Computed values

When K₂Li₄PSb [Pmm2] is calculated with DFT-PBEsol, the transverse speed of sound in a polycrystal is 2.380 km/s and the elastic Debye temperature is 272.3 K.
We ran MACE-MPA-0 (machine-learned potential) on Mg₂PdAuAl [C2/c] and found that its transverse speed of sound in a polycrystal is 2.083 km/s and its elastic Debye temperature is 263.6 K.
We ran PET-MAD-S 1.6 (machine-learned potential) on In₂AlGaTeSe₃ [Cm] and found that its transverse speed of sound in a polycrystal is 1.617 km/s and its elastic Debye temperature is 174.0 K.
We ran PET-OMAD-S (machine-learned potential) on Mg₃BeSe₄ [P4̄3m] and found that its transverse speed of sound in a polycrystal is 2.415 km/s and its elastic Debye temperature is 281.1 K.
When Sr₃SnSe₄ [Cmmm] is calculated with DFT-PBEsol, the transverse speed of sound in a polycrystal is 2.366 km/s and the elastic Debye temperature is 254.1 K.
We ran DFT-r2SCAN on NiP₂ [Pnnm] and found that its transverse speed of sound in a polycrystal is 4.506 km/s and its elastic Debye temperature is 621.6 K.
When CdHgZn₂Te₂Se₂ [P2] is calculated with Stillinger-Weber (force field), the transverse speed of sound in a polycrystal is 1.977 km/s and the elastic Debye temperature is 216.8 K.
We ran DFT-HSE06 on Zr₂VGa₃ [R3̄m] and found that its transverse speed of sound in a polycrystal is 3.600 km/s and its elastic Debye temperature is 457.4 K.
We ran DFT-r2SCAN on In₄PAs₃ [Pm] and found that its transverse speed of sound in a polycrystal is 2.365 km/s and its elastic Debye temperature is 259.2 K.
When Hf3ScTi4P4 [I4mm] is calculated with MACE-MPA-0 (machine-learned potential), the transverse speed of sound in a polycrystal is 3.421 km/s and the elastic Debye temperature is 449.1 K.
When TiPtSi [P6₃mc] is calculated with DFT (LDA), the transverse speed of sound in a polycrystal is 2.724 km/s and the elastic Debye temperature is 370.5 K.
When Ca₂Mn₂Rh₂As₃P [C2] is calculated with PET-OMat-S (machine-learned potential), the transverse speed of sound in a polycrystal is 2.701 km/s and the elastic Debye temperature is 345.6 K.